DFT results

F6 Mn1 Na2 Ni1 [No. 14] was studied in DFT (PBE), where its calculated smallest direct gap equals 1.27 eV.
YGe2 [Cmcm] was studied in r2SCAN meta-GGA, where its ΔE_f equals -0.7 eV per atom.
Within r2SCAN meta-GGA, Mg1 Ni4 Ti1 [No. 216] is found to have an atomic volume of 12 Å³/atom.
Within r2SCAN meta-GGA, FeCo2Rh [Fm-3m] is found to have a ΔE_f of -0.1 eV per atom.
Within r2SCAN meta-GGA, K2 O5 Sr1 W1 [No. 129] is found to have a ΔE_f of -2.5 eV per atom.
Within r2SCAN+rVV10, K2 Ru1 S2 [No. 71] is found to have a ΔE_f of -0.8 eV per atom.
fergusonite neodymium orthoniobate was studied in r2SCAN meta-GGA (remark: 4f moments left out), where its net spin moment equals 0.0 μ_B/atom.
Ca5 N6 Si2 [No. 8] was studied in diffusion Monte Carlo on cohesion (with LDA's fixed nodes, against r2SCAN), where its diffusion Monte Carlo correction to the cohesive energy equals -0.08 eV per atom.